Simulation summary

Task: estimate the DFT-HSE06 result for Au substituting for Pt (site 7 of 7) in Pt7NiSi8 (Pm) (1 in 14).
Answer: DOS within ~0.4 eV of EF 0.216 states/eV per atom

Q: What does DFT-r2SCAN give for CrV₃ (C2/m) (remark: doubtful: this method may have relaxed the cell to another structure than the given one)?
A: The DOS within ~0.4 eV of EF is 1.137 states/eV per atom, the Voigt–Reuss–Hill shear modulus is 51.21 GPa and the isotropic Young's modulus in the Voigt–Reuss–Hill (VRH) scheme is 142.1 GPa.

Task: estimate the TASK result for a neutral Mo vacancy (site 3 of 3) in WMo5N6 (R32) (48-atom cell).
Answer: DOS within ~0.4 eV of EF 0.465 states/eV per atom

Q: What does DFT-HSE06 give for InAl₂Cu₉ (Immm)?
A: The DOS within ~0.4 eV of EF is 0.207 states/eV per atom.

Task: estimate the DFT-PBEsol result for a neutral cobalt vacancy (site 1 of 3) in Co₅TaTi₆ (Immm) (24-atom supercell).
Answer: DOS within ~0.4 eV of EF 1.000 states/eV per atom, net spin magnetic moment per cell 0.000 Bohr magnetons and largest local magnetic moment (spin contribution) 0.000 Bohr magnetons

Task: estimate the optB88-vdW+U+SOC result for AuNi₄Ho (F-43m).
Answer: DOS within ~0.4 eV of EF 1.153 states/eV per atom, largest local magnetic moment (spin contribution) 3.859 Bohr magnetons and largest single-atom μ_orb (magnitude) 2.666 Bohr magnetons

Task: estimate the DFT-r2SCAN result for Sb substituting for Sn in ScAgSn (P63mc) (1 in 12).
Answer: DOS within ~0.4 eV of EF 0.317 states/eV per atom

Task: estimate the DFT (LDA) result for a neutral tellurium vacancy (site 5 of 7) in V₃WSeTe₇ (Cm) (36-atom supercell).
Answer: DOS within ~0.4 eV of EF 0.594 states/eV per atom, spin polarization ratio near the Fermi energy 2.18 %, net spin magnetic moment per cell 7.06 Bohr magnetons and largest local magnetic moment (spin contribution) 0.967 Bohr magnetons

Task: estimate the vdW-DF result for RuY₆Sb₂ (P-62m).
Answer: DOS within ~0.4 eV of EF 1.035 states/eV per atom

Task: estimate the rev-vdW-DF2 result for neutral interstitial hydrogen in InAuPd₂ (P4/mmm) (32-atom supercell).
Answer: DOS within ~0.4 eV of EF 0.199 states/eV per atom

Task: estimate the optB88-vdW result for neutral interstitial fluorine in Pt₃TiSe₈ (P-3m1) (36-atom supercell).
Answer: DOS within ~0.4 eV of EF 0.186 states/eV per atom

Task: estimate the AM05 result for germanium-site lead (site 1 of 2) in AlFe₂Ge (Pm-3m) (1 of 8 replaced).
Answer: DOS within ~0.4 eV of EF 0.909 states/eV per atom, spin polarization ratio near the Fermi energy -23.18 %, net spin magnetic moment per cell 3.279 Bohr magnetons and largest local magnetic moment (spin contribution) 0.351 Bohr magnetons

Q: What does DFT-r2SCAN give for ZrPtSe2Te2 (P3m1)?
A: The DOS within ~0.4 eV of EF is 0.301 states/eV per atom.

Task: estimate the PBEsol+U result for oxygen-site nitrogen (4-fold site) in PuSrO₄ (R-3m) (1 of 16 replaced) (remark: doubtful).
Answer: DOS within ~0.4 eV of EF 0.401 states/eV per atom and spin polarization ratio near the Fermi energy 69.20 %

Q: What does r²SCAN+rVV10 give for a neutral nickel vacancy in ZnNi₂Ca₂ (Immm) (40-atom supercell)?
A: The DOS within ~0.4 eV of EF is 0.526 states/eV per atom.

Task: estimate the BEEF-vdW result for neutral interstitial boron in Cu₆CaAs₂ (P4/mmm) (36-atom supercell).
Answer: DOS within ~0.4 eV of EF 0.304 states/eV per atom